DFT results

formula  system  theory  ²⁷Al quadrupolar coupling constant [MHz]  net unpaired spin inside the atomic Voronoi polyhedron [electrons]
2H-AlN  Ta at the Al position (Ta$_{Al}$), charge +1, spin 1/2, about Cs symmetry, nucleus: Al with 4 N at 1.87 to 1.89 Å, 3.22 Å from the atom with the most spin, mean of 2 alike  PBEsol on HSE06 geometries  -3.02  0.011